harmonic transition-state theory on RPBE//rev-vdW-DF2 run on transformation of surface-bound Cp into surface-bound CHCHCHCHCH on W(110) finished: log10(kf/s⁻¹) at 200 °C = 8.0, log10(kf/s⁻¹) at 300 °C = 8.8, log10(kf/s⁻¹) at 400 °C = 9.4, log10 of the reverse rate constant in s⁻¹ at 300 °C = 2.9
harmonic transition-state theory on rev-vdW-DF2 run on dissociation of adsorbed CH₃C(C)N into CH₂C(C)N* and H* on Al-terminated Al₃Ta(110) (remark: this method missed its lab check on barriers) finished: log10(kf/s⁻¹) at 200 °C = -1.3, log10(kf/s⁻¹) at 300 °C = 1.0, log10(kf/s⁻¹) at 400 °C = 2.7, log10 of the site-normalized backward rate constant in s⁻¹ at unit coverages, 300 °C = 8.2
harmonic transition-state theory on r²SCAN+rVV10//rev-vdW-DF2 run on Br-transfer step from adsorbed SiH₃Br to the Mo(111) surface, SiH₃Br* → SiH₃* + Br* (remark: the same calculation in rev-vdW-DF2 missed its lab check on barriers; it probably has a faster way to split; no saddle was found on the path) finished: log10(kf/s⁻¹) at 200 °C = 12.9, log10(kf/s⁻¹) at 300 °C = 13.0, log10(kf/s⁻¹) at 400 °C = 13.1, log10 of the site-normalized backward rate constant in s⁻¹ at unit coverages, 300 °C = -8.0, log10 of the reactive sticking probability at 300 °C = 0.0
harmonic transition-state theory on rev-vdW-DF2 run on the reaction Al(CH3)Cl2* → Al(CH3)Cl* + Cl* on Al-terminated RuAl(100) (remark: this method missed its lab check on barriers) finished: log10(kf/s⁻¹) at 200 °C = 7.6, log10(kf/s⁻¹) at 300 °C = 8.6, log10(kf/s⁻¹) at 400 °C = 9.3, log10 of the site-normalized backward rate constant in s⁻¹ at unit coverages, 300 °C = 11.7, log10 of the reactive sticking probability at 300 °C = 0.0
harmonic transition-state theory on r²SCAN+rVV10//rev-vdW-DF2 run on the reaction SiH2* → SiH* + H* on Si-terminated tetragonal MoSi2(112) (remark: the same calculation in rev-vdW-DF2 missed its lab check on barriers; the surface itself rearranges; no saddle, as the path falls straight to the products) finished: log10(kf/s⁻¹) at 200 °C = 6.7, log10(kf/s⁻¹) at 300 °C = 7.7, log10(kf/s⁻¹) at 400 °C = 8.4, log10 of the site-normalized backward rate constant in s⁻¹ at unit coverages, 300 °C = 5.3
harmonic transition-state theory on rev-vdW-DF2 run on bond-breaking step that turns adsorbed N(CH₃)₂ into adsorbed CH₃NCH₂ plus hydrogen adatom on Al/Sc-terminated Al₃Sc(111) (remark: this method missed its lab check on barriers) finished: log10(kf/s⁻¹) at 200 °C = 6.2, log10(kf/s⁻¹) at 300 °C = 7.3, log10(kf/s⁻¹) at 400 °C = 8.2, log10 of the site-normalized backward rate constant in s⁻¹ at unit coverages, 300 °C = 2.5
harmonic transition-state theory on rev-vdW-DF2 run on the reaction Ti(N(CH3)2)4* + H* → Ti(N(CH3)2)3* + HN(CH3)2* on Si-terminated TiSi(210) (axes b < c < a) (remark: this method missed its lab check on barriers) finished: log₁₀(k1/s⁻¹), forward step, per site with θ = 1 for each adsorbed reactant, T = 200 °C = 6.4, log₁₀(k1/s⁻¹), forward step, per site with θ = 1 for each adsorbed reactant, T = 300 °C = 7.6, log₁₀(k1/s⁻¹), forward step, per site with θ = 1 for each adsorbed reactant, T = 400 °C = 8.5, log10 of the site-normalized backward rate constant in s⁻¹ at unit coverages, 300 °C = -2.0
harmonic transition-state theory on rev-vdW-DF2 run on bond-breaking step that turns adsorbed Al(CH₃)Cl₂ into adsorbed Al(CH₃)Cl plus chlorine adatom on Al/Ni-terminated NiAl(110) (remark: this method missed its lab check on barriers) finished: log10(kf/s⁻¹) at 200 °C = 8.9, log10(kf/s⁻¹) at 300 °C = 9.6, log10(kf/s⁻¹) at 400 °C = 10.1, log10 of the site-normalized backward rate constant in s⁻¹ at unit coverages, 300 °C = 11.4, log10 of the reactive sticking probability at 300 °C = 0.0
harmonic transition-state theory on rev-vdW-DF2 run on the reaction CH2CHCH* → CHCHCH* + H* on Al-terminated θ-CuAl2(001) (remark: this method missed its lab check on barriers) finished: log10(kf/s⁻¹) at 200 °C = 2.8, log10(kf/s⁻¹) at 300 °C = 4.6, log10(kf/s⁻¹) at 400 °C = 5.9, log10 of the site-normalized backward rate constant in s⁻¹ at unit coverages, 300 °C = 6.0
harmonic transition-state theory on r²SCAN+rVV10//rev-vdW-DF2 run on the reaction CHCHCHCH* → CHCHCHC* + H* on Si-terminated C54-TiSi2(111) (remark: the same calculation in rev-vdW-DF2 missed its lab check on barriers) finished: log10(kf/s⁻¹) at 200 °C = 3.1, log10(kf/s⁻¹) at 300 °C = 4.9, log10(kf/s⁻¹) at 400 °C = 6.2
harmonic transition-state theory on r²SCAN+rVV10//rev-vdW-DF2 run on the reaction BBB* → B2* + B* on Rh(211) (remark: the same calculation in rev-vdW-DF2 missed its lab check on barriers; the surface itself rearranges; the saddle has no imaginary mode on a rigid slab; the slab's lower magnetic state isn't used) finished: log10(kf/s⁻¹) at 200 °C = 10.8, log10(kf/s⁻¹) at 300 °C = 11.2, log10(kf/s⁻¹) at 400 °C = 11.4
harmonic transition-state theory on rev-vdW-DF2 run on dissociation of adsorbed MoOCl₂ into adsorbed MoOCl and Cl on Mo/N-terminated β-Mo₂N(001) (remark: this method missed its lab check on barriers) finished: log10(kf/s⁻¹) at 200 °C = 12.3, log10(kf/s⁻¹) at 300 °C = 12.4, log10(kf/s⁻¹) at 400 °C = 12.4, log10 of the site-normalized backward rate constant in s⁻¹ at unit coverages, 300 °C = 7.5